First-principles data

According to r²SCAN on HSE06 geometries, Au at an interstitial site (Au(i)) in hexagonal GaN (charge 0, spin 1/2, about C1 symmetry, nucleus: N with 4 Ga at 1.91 to 1.97 Å, 1.91 Å from the atom with the most spin) has an e²Qq/h (¹⁴N) of -1.13 MHz and a Voronoi spin population of the atom of 0.088 electrons.

According to r²SCAN on HSE06 geometries, a Hf–Li defect pair (HfAl–LiAl) in w-AlN (charge +1, spin 1, about Cs symmetry, nucleus: N with 2 Al at 1.85 Å, 1 Li at 1.98 Å and 1 Hf at 1.99 Å, 3.22 Å from the atom with the most spin) has an e²Qq/h (¹⁴N) of -1.08 MHz and a Voronoi spin population of the atom of 0.082 electrons.